Computed values

MnS$_2$Sc$_2$Se$_2$ in P1 | LDA | formation energy -1.26 eV per atom
AuSiTa$_2$ in P4/mmm | HSE06 | volume 16.1 Å³ per atom
La2SbAs in R-3m | PET-OMAD-S (machine-learned potential) | shear modulus (Hill average) 25.88 GPa | Young's modulus (Hill average) 68.43 GPa | elastic constant C11 94.59 GPa | elastic constant C12 48.12 GPa | elastic constant C13 50.95 GPa | elastic constant C33 87.31 GPa
MgSe$_2$Te$_3$Zn$_4$ in I$\bar{4}$m2 | SevenNet-0 (machine-learned potential) | formation energy -0.68 eV per atom
CuRuZr$_4$ in Cmmm | PBEsol | density of states within about 0.2 eV of the Fermi level 0.633 states/eV per atom
wolframite indium niobate | GW (G₀W₀@HSE06) | computed smallest direct gap 5.482 eV
Pd$_2$Ta in Immm, uniaxially strained by -1.5% along [001] | PBEsol | computed band gap 0.00 eV
I$_6$MgPb$_2$ in C2/m | HSE06+D3(BJ) | electron effective mass 0.38 electron masses